crystal	space group	case	functional	remark	result
AlN	-	substitutional germanium on the nitrogen site, net spin 3 μB at charge +2 and 2 μB at charge +1	r²SCAN	this method missed its lab check	(+/2+) charge transition level above the VBM 1.22 eV; (+/2+) charge transition level below the CBM 3.68 eV
vanadium on W's site in free-standing monolayer WSSe (Janus 2H)	-	-	HSE06	depends on the cell's size; such values missed their lab check	(0/+) charge transition level above the VBM -0.11 eV; donor ionization energy (0/+) 2.35 eV; (+1/0) charge transition level relative to the vacuum level -5.93 eV
Al3N4Y	Cm, No. 8	substitutional ruthenium on the aluminum site, an ordered alloy, on the 2a site with 4 N neighbours at a mean 1.95 Å	DD-RSH-CAM	less sure for a partly filled d or f shell	(2+/3+) charge transition level above the VBM 0.90 eV; (2+/3+) charge transition level below the CBM 3.36 eV; (+/2+) charge transition level above the VBM 1.23 eV; (+/2+) charge transition level below the CBM 3.04 eV; (0/+) charge transition level above the VBM 2.27 eV; donor ionization energy (0/+) 2.00 eV
additional Cd atom in organosilicate glass (SiCOH) with a 25% fraction of CH2 bridging groups	-	mean over cells' lowest sites	r2SCAN+rVV10 on r2SCAN geometries	not checked against measurements; the glass is a bond-switching model	(+/2+) charge transition level above the VBM 1.03 eV; (0/+) charge transition level above the VBM 1.43 eV
cubic AsB	F-43m, No. 216	tungsten at an interstitial site	G₀W₀@r2SCAN + r2SCAN relaxation energies	a lower state may be missing; spin-orbit coupling matters here, and is left out; less sure for a partly filled d or f shell; not converged with the cell's size; not checked against measurements	(0/+) charge transition level above the VBM 0.80 eV
Bi on Sn's site in free-standing monolayer 1T-SnSe2	-	-	r2SCAN+rVV10	such values missed their lab check	acceptor ionization energy (-/0) 0.54 eV; (-/0) charge transition level below the CBM 0.56 eV; (0/-1) charge transition level relative to the vacuum level -5.80 eV
monoclinic O2Zr	-	substitutional tin on the zirconium site, in its lowest form at each charge	r²SCAN	not checked against measurements	(2-/0) charge transition level above the VBM 3.70 eV; pressure coefficient of the (0/-2) transition level relative to the valence band maximum 49 meV/GPa; linear pressure coefficient of E_CBM − ε(0/-2) -48 meV/GPa
GaN	-	nitrogen-site vacancy paired with substitutional oxygen on the nitrogen site, in its lowest form at each charge	HSE06	the pair may not be bound; its two charges lie on unlike sites or axes; not checked against measurements	(+/2+) charge transition level above the VBM 2.48 eV; pressure coefficient of the (+2/+1) transition level relative to the valence band maximum -9 meV/GPa; linear pressure coefficient of E_CBM − ε(+2/+1) 47 meV/GPa
Cl adatom on a freestanding 1T-phase HfSe2 monolayer	-	-	r2SCAN+rVV10	a shallow level, mostly set by the cell's size; depends on the cell's size; one charge is never the lowest in HSE06 (negative U); such values missed their lab check	acceptor ionization energy (-/0) 0.18 eV; (-/0) charge transition level below the CBM 0.77 eV; (0/-1) charge transition level relative to the vacuum level -5.71 eV
ordered PbZr0.5Ti0.5O3	R3m, No. 160	phosphorus at an interstitial site	HSE06	a lower state may be missing; the guest may have taken a host atom's site; the host's gap is unsure; this method missed its lab check	(3-/3+) charge transition level above the VBM 2.94 eV; (3-/3+) charge transition level below the CBM 0.99 eV
GaInO4Zn	P2/m, No. 10	substitutional manganese on the gallium site, with its cations ordered, net spin 2 μB at charge +2 and 3 μB at charge +1	HISS	this method missed its lab check	(+/2+) charge transition level above the VBM 0.34 eV; (+/2+) charge transition level below the CBM 3.70 eV
3R-MoS2	R3m	Ru on Mo's site	DD-RSH-CAM	less sure for a partly filled d or f shell; a lower state may be missing	acceptor ionization energy (-/0) 1.04 eV; (-/0) charge transition level below the CBM 0.35 eV